Simulation summary

PET-OMat-S (machine-learned potential) predicts that a neutral Te antisite on the Mo site in ordered W$_{0.5}$Mo$_{0.5}$S$_{1.5}$Te$_{0.5}$ (R3m) (pure-element reservoirs, 54-atom supercell) (remark: doubtful: it includes the strain energy of another functional's geometry) has a formation energy of 4.8 eV.